DFT results

tetragonal InAlP2 [P-4m2], Zn(i) center by HSE (remark: a lower state may be missing; a further charge may be stable; this method missed its lab check) => highest thermodynamically stable charge state 2 e, minimum stable charge state 0.00 e
LiNbO3-type lithium tantalate, Cu(i) center by r2SCAN with HSE06 band edges (remark: a lower state may be missing; a further charge may be stable; the guest may have taken a host atom's site) => highest thermodynamically stable charge state 3 e
cubic MgZn3Se4 [P-43m], I(Se) center, ordered alloy by HSE (remark: this method missed its lab check) => highest thermodynamically stable charge state 1 e, minimum stable charge state 0.00 e
3R-molybdenum disulfide, Sc(Mo) center by r2SCAN+rVV10 with HSE06 band edges (remark: this method missed its lab check) => highest thermodynamically stable charge state 0.00 e